{"compound": "monoclinic Y₂ScAlO₆", "space_group": "P2₁/c, No. 14", "method": "r²SCAN", "shear modulus [GPa]": 105, "Young's modulus [GPa]": 267}
{"compound": "rhombohedral arsenic (As)", "space_group": "R-3m, No. 166", "method": "r²SCAN+rVV10", "shear modulus [GPa]": 16, "Young's modulus [GPa]": 41, "measured": "As (α-As, R-3m): Young's modulus 22 GPa"}
{"compound": "Mn2HfAl", "space_group": "Fm-3m", "method": "r²SCAN", "shear modulus [GPa]": 49, "Young's modulus [GPa]": 123}
{"compound": "tetragonal manganese dioxide (MnO₂)", "space_group": "I4₁/amd, No. 141", "method": "r²SCAN+U", "shear modulus [GPa]": 100, "Young's modulus [GPa]": 255}
{"compound": "orthorhombic FeBeB₂", "space_group": "Amm2, No. 38", "method": "GGA-PBEsol", "shear modulus [GPa]": 129, "Young's modulus [GPa]": 330}
{"compound": "ThAlSi2", "space_group": "P-6m2", "method": "r²SCAN", "shear modulus [GPa]": 45, "Young's modulus [GPa]": 115}
{"compound": "cubic Ta₂ReOs₃Al₂", "space_group": "Pn-3m, No. 224", "method": "r²SCAN", "shear modulus [GPa]": 139, "Young's modulus [GPa]": 358}
{"compound": "cubic HfFe₇Co₈", "space_group": "Pm-3m, No. 221", "method": "r²SCAN", "shear modulus [GPa]": 111, "Young's modulus [GPa]": 279}
{"compound": "orthorhombic GaGeSb", "space_group": "Imma, No. 74", "method": "r²SCAN+rVV10", "shear modulus [GPa]": 31, "Young's modulus [GPa]": 78}
{"compound": "tetragonal sodium niobate (NaNbO₃)", "space_group": "I4₁, No. 80", "method": "r²SCAN", "shear modulus [GPa]": 21, "Young's modulus [GPa]": 55}
{"compound": "trigonal BeTa₂O₆", "space_group": "P321, No. 150", "method": "r²SCAN", "shear modulus [GPa]": 110, "Young's modulus [GPa]": 271}
{"compound": "monoclinic Cu₂ZnMnIn₂O₆", "space_group": "Pm, No. 6", "method": "r²SCAN+U", "shear modulus [GPa]": 35, "Young's modulus [GPa]": 98}
{"compound": "W2MoN6", "space_group": "R32", "method": "r²SCAN", "shear modulus [GPa]": 233, "Young's modulus [GPa]": 577}
{"compound": "orthorhombic CuFeVO₅", "space_group": "Pnnm, No. 58", "method": "r²SCAN", "shear modulus [GPa]": 31, "Young's modulus [GPa]": 79}
{"compound": "monoclinic Sr₂La₂FeTi₃SiN₇", "space_group": "P2₁/m, No. 11", "method": "r²SCAN", "shear modulus [GPa]": 62, "Young's modulus [GPa]": 158}
{"compound": "rhombohedral cuprous ferrite", "method": "r²SCAN+U+rVV10", "shear modulus [GPa]": 52, "Young's modulus [GPa]": 141}
{"compound": "Ti3SiO8", "space_group": "Pnn2", "method": "r²SCAN+U", "shear modulus [GPa]": 108, "Young's modulus [GPa]": 281}
{"compound": "monoclinic Ba₂Ta₄Se₃S₅", "space_group": "Pm, No. 6", "method": "r²SCAN+rVV10", "shear modulus [GPa]": 28, "Young's modulus [GPa]": 74}
{"compound": "hexagonal FeAlB₄", "space_group": "P6/mmm, No. 191", "method": "r²SCAN", "shear modulus [GPa]": 160, "Young's modulus [GPa]": 379}
{"compound": "Mg6Ni3Fe2O12", "space_group": "C2/m", "method": "r²SCAN+U", "shear modulus [GPa]": 112, "Young's modulus [GPa]": 275}
{"compound": "tetragonal LiPN₂", "space_group": "I-42d, No. 122", "method": "r²SCAN", "shear modulus [GPa]": 107, "Young's modulus [GPa]": 258}
{"compound": "hexagonal HfNbMn₃Ge", "space_group": "P6₃mc, No. 186", "method": "r²SCAN", "shear modulus [GPa]": 95, "Young's modulus [GPa]": 223}
{"compound": "cubic Fe₆Al₂C", "space_group": "Fm-3m, No. 225", "method": "r²SCAN", "shear modulus [GPa]": 55, "Young's modulus [GPa]": 149}
{"compound": "rhombohedral Ni₅H₄", "space_group": "R-3m, No. 166", "method": "r²SCAN", "shear modulus [GPa]": 76, "Young's modulus [GPa]": 205}
{"compound": "orthorhombic DyV₈O₁₂", "space_group": "Imm2, No. 44", "method": "r²SCAN+U", "shear modulus [GPa]": 47, "Young's modulus [GPa]": 129}
{"compound": "monoclinic CoPd₅Pb₂Bi₂Se₄", "space_group": "C2, No. 5", "method": "GGA-PBEsol", "shear modulus [GPa]": 13, "Young's modulus [GPa]": 36}
{"compound": "TiIrZn", "space_group": "P-3m1", "method": "r²SCAN", "shear modulus [GPa]": 60, "Young's modulus [GPa]": 164}
{"compound": "tetragonal vanadium antimonate (VSbO₄)", "space_group": "I4₁md, No. 109", "method": "r²SCAN+U", "shear modulus [GPa]": 109, "Young's modulus [GPa]": 281}
{"compound": "Fe5Ni5Si6", "space_group": "Amm2", "method": "r²SCAN", "shear modulus [GPa]": 79, "Young's modulus [GPa]": 208}
{"compound": "cubic Gd₃In₅O₁₂", "space_group": "Ia-3d, No. 230", "method": "r²SCAN", "shear modulus [GPa]": 57, "Young's modulus [GPa]": 150}
{"compound": "tetragonal CsNiO₂", "space_group": "I-42d, No. 122", "method": "r²SCAN", "shear modulus [GPa]": 26, "Young's modulus [GPa]": 69}
{"compound": "orthorhombic Dy₃Mn₂Si₃", "space_group": "Cmcm, No. 63", "method": "r²SCAN", "shear modulus [GPa]": 67, "Young's modulus [GPa]": 161}